DFT results

BiTl3Te4 (I4/mmm) by r2SCAN meta-GGA => unit-cell edge length a 6.377 Å, unit-cell edge length c 13.28 Å, ρ_calc 8.196 g/cm3, mean nearest-neighbour distance 3.181 Å
Al4Rh3Ru (Pmmm) by r2SCAN meta-GGA => unit-cell edge length a 2.986 Å, b-axis length 4.200 Å, unit-cell edge length c 8.406 Å, ρ_calc 8.155 g/cm3, mean nearest-neighbour distance 2.556 Å
Sn3SeS2 (C2/m) by r2SCAN meta-GGA => unit-cell edge length a 7.202 Å, b-axis length 12.46 Å, unit-cell edge length c 4.152 Å, ρ_calc 5.444 g/cm3, mean nearest-neighbour distance 2.908 Å, mean bond length at the S site for 6-fold coordination 2.921 Å
Na3Fr2I5 (C2/m) by DFT (PBEsol) => unit-cell edge length a 17.25 Å, b-axis length 4.950 Å, unit-cell edge length c 12.27 Å, ρ_calc 4.443 g/cm3, mean nearest-neighbour distance 3.277 Å, conventional unit cell angle β 124.9 degrees